Simulation summary

## LiAl3P2Te2 (space group P-4m2), face: (0 0 1)
r2SCAN+rVV10 results
remark: with most of the surface rearranged
relative area of the {001} form in the equilibrium morphology: 45 %

## CaMn<sub>2</sub>P<sub>2</sub>(10-11) slab (space group P-3m1)
DFT-r2SCAN results
γ<sub>surf</sub>: 0.8 J/m²

## LuV<sub>31</sub>C<sub>31</sub>H (space group I4mm)
DFT-r2SCAN results
mean atomic volume: 9 Å³/atom

## AgCu<sub>2</sub>Ga<sub>3</sub>O<sub>6</sub> (space group C2/m)
DFT-r2SCAN results
remark: no self-trapped carrier was found
electron self-trapping energy: 0.00 eV

## NaBaBP<sub>2</sub> (space group Fmmm)
DFT-r2SCAN results
mean atomic volume: 26 Å³/atom

## Hf<sub>2</sub>NbSi<sub>2</sub> (space group P4/mbm)
DFT-r2SCAN results
magnetization M: 0.0 μB per atom

## TiSn4O6 (space group P-421c)
DFT-r2SCAN results
magnetization M: 0.0 μB per atom

## CsCuTeS<sub>3</sub> (space group P2<sub>1</sub>3)
r2SCAN+rVV10 results
formation energy from the elements: -0.5 eV/atom

## Li<sub>3</sub>MgNbO<sub>5</sub> (space group P-1)
DFT-r2SCAN results
formation energy from the elements: -2.7 eV/atom

## PbHfO<sub>3</sub> (space group P2<sub>1</sub>/c), N dopant on an O site (NO)
r2SCAN+rVV10, against HSE06's band edges results
position of the defect's donor level below E<sub>CBM</sub>: 2.42 eV
dopant acceptor ionization energy E<sub>A</sub> − E<sub>V</sub>: 1.24 eV
depth of the defect's deepest level from the nearer band edge: 1.24 eV

## CuAl2O4 (space group Imma), (001) surface
r2SCAN+U results
γ<sub>surf</sub>: 1.3 J/m²

## NbMnFe<sub>2</sub>Sn<sub>8</sub> (space group P422)
DFT-HSE06 results
calculated band-gap energy: 0.0 eV

## MgTh<sub>2</sub>N<sub>3</sub> (space group Immm)
DFT-r2SCAN results
mean atomic volume: 15 Å³/atom

## Ca2PbZrO6 (space group P21/c)
DFT-r2SCAN results
calculated band-gap energy: 2.9 eV

## Ra<sub>2</sub>VO<sub>2</sub>N<sub>2</sub>H (space group Pnma)
r2SCAN+D4 results
formation energy from the elements: -1.9 eV/atom

## half-Heusler ScRhTe
DFT-r2SCAN results
mass density: 7.40 g/cc
energy relative to competing phases: -83 meV/atom
cohesive energy (E<sub>coh</sub>): 5.11 eV/atom

## YHfAu<sub>6</sub>(001) slab (space group P2<sub>1</sub>/m)
DFT-r2SCAN results
electron work function: 4.1 eV

## Ti<sub>7</sub>Rh<sub>10</sub>Ga<sub>3</sub> (space group P4/mmm)
DFT-r2SCAN results
largest atomic magnetic moment: 0.36 μ_B
saturation magnetic polarisation J<sub>s</sub>: 0.00 T
abs((N_↑ − N_↓)/(N_↑ + N_↓)) at E<sub>F</sub>: 0.00 %
energetic preference for ferromagnetism over the lowest-lying alternative ordering: -5 meV per magnetic atom

## Tc<sub>6</sub>C<sub>2</sub>N (space group P-62m), rich: C
DFT-r2SCAN results
γ (most stable face and termination, C-rich limit): 1.90 J/m²

## ScZrGe<sub>2</sub> (space group I4<sub>1</sub>md)
r2SCAN+rVV10 results
average energy of a set of vacancies: 2.03 eV

## Y<sub>3</sub>AlBr<sub>3</sub>(100) slab (space group Pm-3m)
DFT-r2SCAN results
remark: on the Y2AlBr side of (100), nearest to Al and Y
energy barrier for dissociating gaseous H<sub>2</sub> on the surface (r²SCAN): 0.2 eV
activation barrier E<sub>a</sub> for H<sub>2</sub>(ads) dissociation calculated with the r2SCAN functional: 0.48 eV
r2SCAN TS energy for H<sub>2</sub> dissociation relative to the gas-phase molecule and clean surface: 0.20 eV

## Sc<sub>17</sub>Ti<sub>4</sub>Ta<sub>4</sub>C<sub>21</sub> (space group P-1)
DFT-r2SCAN results
remark: the magnetic order is undecided
magnetization M: 0.1 μB per atom

## Nb2Mo3Ni7P11S2 (space group P3m1), (0001) surface, slab: large
RPBE results
RPBE adsorption energy of C: 5.10 eV
RPBE adsorption energy of CH<sub>3</sub>: 0.80 eV
E<sub>ads</sub>(C) − E<sub>ads</sub>(CH<sub>3</sub>) (RPBE): 4.30 eV

## HfTi<sub>2</sub>O<sub>6</sub> (space group Fddd)
r2SCAN+rVV10 results
elastic shear modulus: 56 GPa
Young's modulus: 154 GPa

## Sr<sub>8</sub>Zn<sub>4</sub>Ta<sub>3</sub>SbO<sub>20</sub>F<sub>4</sub> (space group P1)
DFT-HSE06 results
calculated band-gap energy: 4.9 eV

## BiAlTeO<sub>6</sub> (space group Pna2<sub>1</sub>)
DFT-r2SCAN results
calculated band-gap energy: 3.5 eV

## GeAs (space group R3m)
rev-vdW-DF2 results
mass density: 5.02 g/cc
energy relative to competing phases: 26 meV/atom
electronic DOS g(E<sub>F</sub>): 0.07 per eV per atom
experiment: GeAs (tetragonal high-pressure phase (distorted NaCl), quenched, I4mm): density = 6.1 g/cm³ (X-ray density)

## Sb(N<sub>3</sub>)<sub>3</sub>(0001) slab (space group R-3)
r2SCAN+rVV10 results
γ<sub>surf</sub>: 0.1 J/m²

## Sc<sub>3</sub>Co (space group Pnma)
DFT-r2SCAN results
bulk modulus K: 74 GPa

## CdZn (space group P-6m2)
DFT-r2SCAN results
magnetization M: 0.0 μB per atom

## Mo<sub>3</sub>CoPt<sub>2</sub> (space group Pmma)
DFT-PBEsol results
bulk modulus K: 298 GPa

## GaSiTe (space group P-3m1)
DFT-HSE06 results
calculated smallest valence-to-conduction band separation at the same k-point: 1.39 eV
calculated E<sub>gap</sub> with SO coupling: 1.02 eV